When an ordered alloy with B substituting for 1 of 32 Si atoms in silicon (Fd-3m) (I-43m Si31B cell, zero net charge, (111)[11-2] shear deformation with all other strains free to relax) is calculated with r2SCAN (remark: not checked against measurements; earlier instabilities weren't tested), the ideal shear strength (first peak of the true stress) is 9.47 GPa, the engineering shear strain at the peak stress is 31.5 % and the change in the ideal shear strength from the pure host's is 0.1 %.

When iridium (Fm-3m) (under (110)[001] shear, all other stress components relaxed) is calculated with r2SCAN (remark: this method missed its lab check; in r2SCAN an instability sets in before the peak), the ideal shear strength (first peak of the true stress) is 40.6 GPa and the ratio of the ideal strength to the shear modulus is 0.146.

When gallium(III) arsenide (F-43m) (under (111)[-1-12] shear, all other stress components relaxed) is calculated with r2SCAN (remark: this method missed its lab check), the ideal shear strength (first peak of the true stress) is 10.6 GPa and the ratio of the ideal strength to the shear modulus is 0.271.

We ran PBEsol on GaN (P63mc) (wurtzite structure, in shear on (11-22) along [-1-123], other stresses relaxed) (remark: the same calculation in r2SCAN missed its lab check) and found that its ideal shear strength (first peak of the true stress) is 19.6 GPa.

When aluminum nitride (P63mc) (wurtzite-type, shear along [1-100] on (0001) superimposed on a constant 4 GPa hydrostatic pressure, other stresses relaxed, stress and strain excluding the hydrostatic preload) is calculated with RPBE (remark: not checked against measurements), the ideal shear strength (first peak of the true stress) is 19.1 GPa and the engineering shear strain at the peak stress is 28 %.

When gallium(III) oxide (C2/m) (β-Ga2O3 type, a > c > b, monoclinic angle 104°, pure shear stress on the (100) plane in the [011] direction) is calculated with PBEsol (remark: the same calculation in r2SCAN missed its lab check), the ideal shear strength (first peak of the true stress) is 16.5 GPa.

We ran r2SCAN on tantalum metal (Im-3m) (relaxed shear on the (112) plane in the [-1-11] direction at a fixed hydrostatic pressure of −2 GPa, stress and strain measured from equilibrium at that pressure) (remark: not checked against measurements; in r2SCAN an instability sets in before the peak) and found that its ideal shear strength (first peak of the true stress) is 5.97 GPa and its engineering shear strain at the peak stress is 19 %.

We ran HSE06 on r2SCAN geometries on zinc(II) oxide (P63mc) (WZ, (10-11)[-12-10] shear loading, other σij = 0) (remark: the same calculation in r2SCAN missed its lab check) and found that its ideal shear strength (estimated at r2SCAN's peak strain) is 9.09 GPa.